Simulation summary

compound  system  functional  remark  result
baddeleyite-type HfO2  complex of interstitial F and Hf-site Y, charge -2  DFT-r2SCAN  -  mean Bader charge on the 2 O atoms in the higher-valued of 2 groups at 3.0 Å from the defect centre -1.29 e; O Bader charge (one atom, 3.1 Å from the defect center) -1.36 e; Hf Bader charge (one atom, 3.2 Å from the defect center) 2.66 e; mean QTAIM charge q(O) of 2 atoms 3.3 Å from the centre of the defect -1.35 e; O Bader charge (one atom, 3.5 Å from the defect center) -1.37 e; O Bader charge (one atom, 3.6 Å from the defect center) -1.35 e
clean a-Al2O3 slab  surface O atom (bonded to H and 2 Al; donating an H bond to O; 1.3 Å below the adsorbate-free surface's top heavy atom) beside reacted acetylacetone (enol) (split into C5H7O2 (on Al) and H (on O)), coverage 0.90 per nm²  r2SCAN on r2SCAN+rVV10 geometries  one small patch, and a learned potential made the glass; other products may be lower  Q_Bader of O (ground state) -1.58 e; Bader charge of O with the core hole (hole charge included) -0.90 e